Calculated properties

vdW-DF2 predicts that TiHf2S6 (space group R-3) has a formation energy of -1.67 eV atom⁻¹. LDA gives CdSiN2 (space group I-42d) (+2.4% biaxial strain in the (001) plane, other dimensions held) an energy relative to the unstrained structure of 17.63 meV atom⁻¹ and an average in-plane stress (tensile positive) of 9.746 GPa. PBEsol predicts that Ga3In4N3As4 (space group R3m) has a lowest zone-center optical phonon frequency (negative if imaginary) of 26.90 cm^-1. PBEsol predicts that GaCdCsCl6 (space group P312) (remark: without LO-TO splitting) has a maximum zone-center phonon frequency (no LO-TO splitting) of 272 cm^-1. r2SCAN-L predicts that Zr4Fe2Pt2Bi3Sb (space group C2) (remark: doubtful) has an electron band mass of 2.20 m₀. r2SCAN+D3(BJ) gives In2Te5 (space group C2/m) a lowest zone-center optical phonon frequency (negative if imaginary) of 32.32 cm^-1. SOGGA gives Zn3Ag2 (space group P-3m1) a volume per atom of 16.7 Å³ per atom. r2SCAN gives ordered Sn0.25Si0.75 (space group R3m) a formation energy of 0.14 eV atom⁻¹.